With revPBE, we obtain for a 2D slab of Ge6As5P an E_mix (reference: GeP and GeAs sheets of the same type) of 1.86 meV per atom.